DFT results

Crystal	Space group	Case	Functional	H adsorption energy at an anion site [eV]
alpha-MnMoO4-type VCrO4	-	(110) slab, on: anion, u: V 3	r²SCAN+U with 3 eV on V	-0.84
α-V2Zn3O8	-	(010) slab	r²SCAN	-0.22
MoY2O5	Pnma, #62	(001) slab	r²SCAN+U	-0.87
TiNi4GeO8	F-43m, #216	(100) slab	r²SCAN+U	-0.20